First-principles data

## an extra Au atom in amorphous Ti42Si8N50, relaxed from the largest voids, mean over sites
PBEsol on r2SCAN geometries results
remark: not checked against measurements; a learned potential made the glass; the glass settled further at some sites
solution energy (against bulk Au): 0.38 eV

## SiO₂ (amorphous), one Xe atom, energetically preferred site in one glass model, centered 3.54 Å from the nearest atom of the unperturbed network, closest approach Xe–O at 3.58 Å
r2SCAN+rVV10 results
remark: not checked against measurements; a learned potential made the glass
solution energy (from the free gas, negative if bound): -0.46 eV
zero-point correction to the solution energy: 0.01 eV

## ditantalum carbide (P3̄m1), Ru_C defect
optB86b-vdW on r2SCAN geometries results
remark: not checked against measurements
solution energy (against bulk Ru and diamond): 6.96 eV

## nickel monoaluminide (Pm3̄m), Ge_Ni defect
PBEsol on r2SCAN geometries results
remark: not checked against measurements
solution energy (against bulk Ge and bulk Ni): 2.27 eV

## Cu atom dissolved interstitially in amorphous Ta₂O₅, charge q = +2, EF − E_VBM = Eg/2, mean of the per-cell minimum-energy sites
r2SCAN results
remark: not checked against measurements; a learned potential made the glass
solution energy (against bulk Cu): 0.08 eV
solution energy (against a free Cu atom): -3.81 eV

## tungsten monocarbide (P6̄m2), Co_W defect
RPBE on r2SCAN geometries results
remark: not checked against measurements
solution energy (against bulk Co and bulk W): 2.61 eV

## nickel monosilicide (Pnma), Sᵢ defect, most stable site, S takes a site of Ni and pushes that atom out, S next to 2 Ni and 4 Si, host Ni displaced off the lattice sites, S taken from S2 gas
PBEsol on rescaled r2SCAN geometries results
remark: not checked against measurements
solution energy (without zero-point energy): 2.47 eV
solution energy (with zero-point energy from r2SCAN): 2.51 eV

## an extra Cu atom in borophosphosilicate glass with three B and two P to 14 Si, charge +1, Fermi level at mid-gap, mean over cells' lowest sites
r2SCAN results
remark: not checked against measurements; the glass is a bond-switching model
solution energy (against bulk Cu): 1.19 eV
solution energy (against a free Cu atom): -2.71 eV

## hydrogenated amorphous carbon with 36 atomic percent hydrogen (simulated as C₉₆H₅₄), one Kr atom, energetically preferred site in one glass model, centered 2.65 Å from the nearest atom of the unperturbed network, closest approach Kr–H at 2.71 Å
r2SCAN+rVV10 results
remark: not checked against measurements; the glass is a bond-switching model
solution energy (from the free gas, negative if bound): -0.30 eV
zero-point correction to the solution energy: 0.01 eV

## an extra Al atom in amorphous La2Si2O7, charge +2, Fermi level at mid-gap, mean over cells' lowest sites
PBEsol on r2SCAN geometries results
remark: not checked against measurements; a learned potential made the glass; charge or spin leaves the guest in some cells
solution energy (against bulk Al): -1.20 eV
solution energy (against a free Al atom): -5.01 eV

## scandium trialuminide (Pm3̄m), phosphorus trapped by the scandium vacancy, P with 8 Al and 1 Sc neighbors, including Sc vacancy formation, chemical potentials from gaseous P2 for P and the pure element for Sc
RPBE on rescaled r2SCAN geometries results
remark: not checked against measurements
solution energy (without zero-point energy): 1.95 eV
solution energy (with zero-point energy from r2SCAN): 1.97 eV

## dimolybdenum nitride (I4₁/amd), Tiᵢ defect
PBEsol on r2SCAN geometries results
remark: not checked against measurements; the host's order may not be its lowest; the perfect host can distort, which makes this less sure; a lower, rearranged form of the interstitial may be missing
solution energy (against bulk Ti): 4.61 eV